{"compound": "clean Si(001)-2×1, with its top layer of Ge", "system": "reaction Bi (adatom) + Ge (top layer) → Bi (top layer) + Ge (adatom) (incorporation of an adatom), slab area 2.36 nm² per cell", "method": "r2SCAN+rVV10", "Hirshfeld charge of the Bi atom (as an adatom) [e]": 0.18, "Hirshfeld charge of the Bi atom (in the top layer) [e]": 0.13}
{"compound": "Al(CH₃)ClI* → Al(CH₃)Cl* + I* on the Al-terminated Al₃Ti(110) surface", "method": "optB88-vdW//rev-vdW-DF2", "remark": "the same calculation in rev-vdW-DF2 missed its lab check; the top lies below the separated reactants or products", "activation barrier from the adsorbed reactant [eV]": 0.03, "energy of the transition state relative to the gas-phase reactant [eV]": -1.85}
{"compound": "amorphous In-Ga-Zn-O (In:Ga:Zn = 2:1:1)", "system": "O atom (bonded to 3 In and 1 Zn; 3.22 Å from the defect) at an O vacancy (charge 0; the missing O was bonded to 3 In and 1 Zn; nearest metals Zn at 1.7 Å, In at 2.1 Å, In at 2.1 Å, In at 2.6 Å and In at 3.5 Å)", "method": "LAK on r2SCAN geometries", "remark": "such values missed their lab check; a learned potential made the glass", "quadrupole coupling C_Q of ¹⁷O [MHz]": 2.34}
{"compound": "beta-silicon nitride", "system": "carbon–magnesium complex (C_Si–Mg_Si), charge -2, atom: C with 3 N at 1.32 to 1.43 Å, part of the defect", "method": "PBEsol ΔSCF on r2SCAN geometries", "remark": "such values missed their lab check; less sure, as charge may have moved towards the hole", "core-level C 1s binding-energy shift (relative to C on Si's site at charge 0) [eV]": -1.94}
{"compound": "gas-phase dissociative ionization e⁻ + Bi(OtBu) → Bi + OtBu⁺ (rearranged) + 2 e⁻", "method": "PBE0-D3(BJ)//ωB97X-D3(BJ)", "remark": "not checked against measurements", "thermochemical threshold energy at 0 K [eV]": 8.15}
{"compound": "gaseous SnMe2(NMe2)", "system": "name: (dimethylamido)dimethyltin", "method": "ωB97X-D3(BJ)", "zero-point energy [eV]": 4.183}
{"compound": "Br substituting for Se in free-standing monolayer 2H-MoSe₂", "method": "HSE06 hybrid DFT", "remark": "a lower bound, as the guest's own compounds aren't counted; not checked against measurements", "formation energy when neutral (Mo-rich, with Br from solid Br) [eV]": 0.30, "formation energy when neutral (Se-rich, with Br from solid Br) [eV]": 1.46}
{"compound": "the reaction SiO* → O* + Si* on Ru/Si-terminated CsCl-type RuSi(110)", "method": "harmonic transition-state theory on optB88-vdW//rev-vdW-DF2", "remark": "the same calculation in rev-vdW-DF2 missed its lab check on barriers", "log10 of the backward rate constant in s⁻¹ (300 °C, per site at unit coverages)": 9.0, "log10 of the reaction probability per collision from the gas (300 °C)": 0.0}
{"compound": "reaction Rh(EtCp)(chd)* → Rh(EtCp)* + chd* on Rh(111)", "system": "chd: 1,3-cyclohexadiene", "method": "harmonic transition-state theory on r2SCAN+rVV10//rev-vdW-DF2", "remark": "the same calculation in rev-vdW-DF2 missed its lab check on barriers; a much lower path may exist; DFT didn't follow the whole path; the slab's lower magnetic state isn't used", "log10 of the forward rate constant in s⁻¹ (200 °C)": -9.2, "log10 of the forward rate constant in s⁻¹ (300 °C)": -5.3, "log10 of the forward rate constant in s⁻¹ (400 °C)": -2.6, "log10 of the backward rate constant in s⁻¹ (300 °C, per site at unit coverages)": -25.0, "log10 of the reaction probability per collision from the gas (300 °C)": -6.2}
{"compound": "amorphous SiO₂ with 4.1×10¹⁴ OH/cm²", "system": "trichloro(cyclopentadienyl)hafnium adsorbed on a full inhibitor layer of acetic acid (bound by AcOH + OH* → C2H3O2* + H2O; 3.4 per nm²), less one molecule per cell,, simulation cell cross-section 1.45 nm²", "method": "transition-state theory on optB88-vdW//r2SCAN+rVV10", "remark": "not checked against measurements; one patch of a glass that a learned potential made; the slab has a lower form; with estimated vibrations", "Arrhenius activation energy of molecular desorption (250 °C) [eV]": 0.97, "log10 of the rate constant of molecular desorption in s⁻¹ (150 °C)": 6.2, "log10 of the rate constant of molecular desorption in s⁻¹ (250 °C)": 8.4, "log10 of the rate constant of molecular desorption in s⁻¹ (350 °C)": 9.9}
{"compound": "Ru(CH₂CHCHCH₂)(CO)₃(g) + 4/3 HCHO(g) = Ru(s) + 2 C₂H₂(g) + 13/3 CO(g) + 7/3 H₂(g)", "method": "ωB97M-V with measured sublimation enthalpies", "remark": "this method missed its lab check", "reaction enthalpy at 298 K [eV]": 5.09}
{"compound": "C (carbon)", "space_group": "Fd-3m", "system": "B substituting for C at the interstitial-type Frank partial, Burgers vector 1/3⟨111⟩, line along ⟨110⟩, fault plane (111), core structure: 5/7 ring, with every atom fourfold, one defect per 10.1 Å of line", "method": "HSE06 on r2SCAN geometries", "remark": "the same calculation in r2SCAN missed its lab check in Si", "binding energy to the dislocation (positive if they attract, charge -1) [eV]": 1.12}
{"compound": "bare tungsten(110)", "system": "tetrakis(ethylmethylamido)hafnium adsorbed on a full inhibitor layer of butylphosphonic acid (bound by BuPO3H2 → PC4H10O3* + ½ H2; 5.4 per nm²), simulation cell cross-section 1.48 nm²", "method": "optB88-vdW//r2SCAN+rVV10", "remark": "not checked against measurements", "molecular adsorption energy (negative if bound) [eV]": -0.99}
{"compound": "two-atom system of uncharged Cr and Co in free space", "system": "lowest electronic state found, relative to the separated-atom limit", "method": "scalar-relativistic LDA", "remark": "not checked against measurements", "interaction energy (1.1 Å apart) [eV]": 28.11, "interaction energy (1.2 Å apart) [eV]": 13.81, "interaction energy (1.3 Å apart) [eV]": 5.891, "interaction energy (1.4 Å apart) [eV]": 1.621, "interaction energy (1.5 Å apart) [eV]": -0.733, "interaction energy (1.6 Å apart) [eV]": -1.920}
{"compound": "interstitial H near the interface of SiO₂ with the ±c faces of 4H-SiC", "system": "0.6 Å into the amorphous SiO2 from interface 1, the Si face, (0001), of 4H-SiC against SiO2, bonded to 1 Si at charge +1, bonded to 1 Si at charge -1", "method": "HSE06 hybrid DFT", "remark": "one site in one model; this method missed its lab check", "transition level above valence band of 4H-SiC (+1/0) [eV]": 1.38, "transition level below conduction band of 4H-SiC (+1/0) [eV]": 1.75, "transition level above valence band of amorphous SiO2 (+1/0) [eV]": 3.59, "transition level below conduction band of amorphous SiO2 (+1/0) [eV]": 3.88, "transition level above valence band of 4H-SiC (0/-1) [eV]": 2.25, "transition level below conduction band of 4H-SiC (0/-1) [eV]": 0.89}
{"compound": "non-crystalline HfOF₂", "system": "reaction Hf(hfac)2* + 2 F* → Hf vacancy + HfF2(hfac)2(g) at a top Hf atom (originally bonded to 6 F), 1.39 nm^2 surface supercell", "method": "RPBE//r2SCAN+rVV10", "remark": "not checked against measurements; a state may be metastable; crowded by its periodic images; one site of one small amorphous model", "desorption energy of the etch product [eV]": -0.27}